{"compound": "(100)-oriented MoKOCl2F3 surface", "space_group": "P-1", "method": "r²SCAN+rVV10", "surface energy γ [J m⁻²]": 0.18}
{"compound": "ScTi3C4 (scandium titanium carbide)", "space_group": "Pm-3m", "system": "(100) slab", "method": "r2SCAN", "surface energy γ [J m⁻²]": 1.68}